Calculated properties

kinetic Monte Carlo on r²SCAN (VASP) gives O/Zr(0001) after exposure to 103 L of O2 at 400 K a Θ(O) of 0.78 ML.